TaNbPd2 (P4mm) by rev-vdW-DF2 => theoretical bandgap 0.00 eV
rhombohedral KLiTlSb (No. 160), on the lattice of RbLiTlSb by SCAN => theoretical E_g^dir 0.975 eV
orthorhombic Hf2CrN (No. 71) by PBEsol+SOC => density of electronic states g(E) within roughly 0.2 eV on either side of the Fermi level 0.763 states/eV per atom, largest single-site spin moment (m_max) 0.330 Bohr magnetons, magnitude of the largest atomic orbital magnetic moment 0.011 Bohr magnetons
orthorhombic VB (No. 62) by HSE06 => density of electronic states g(E) within roughly 0.2 eV on either side of the Fermi level 0.164 states/eV per atom
tetragonal MnCo5Sb (No. 123) by MACE-MPA-0 (machine-learned potential) => lowest Γ-point phonon frequency excluding acoustic modes (imaginary reported as negative) 91.06 cm^-1
rhombohedral Ti2GaO (No. 160) by r2SCAN => density ρ 5.920 g/cm³, avg. NN distance r_NN 2.280 Å, lattice parameter a 2.904 Å, lattice constant c 20.91 Å, average O-site bond length (6 nearest neighbors) 2.132 Å
Ni2CuAl3 (Cmmm) by HSE06 (remark: without LO-TO splitting) => top zone-centre optical mode 338 cm^-1
SrCaO2 (I41/amd), +3% uniaxial strain along [110] by r2SCAN => lowest Γ-point phonon frequency excluding acoustic modes (imaginary reported as negative) 135.3 cm^-1, direction-averaged optical dielectric constant 3.521, directionally averaged long-wavelength refractive index 1.877